Compound & Case & Method & Remark & Surface binding energy of the solute relative to an interstitial site in bulk W, negative for binding, at the most stable site on either fracture surface [eV] \\
\hline
H at a Σ = 13 (510)[001] symmetric tilt GB in body-centred cubic W & solute coverage of one atom per 0.77 nm² & r²SCAN & not checked against measurements & -1.87 \\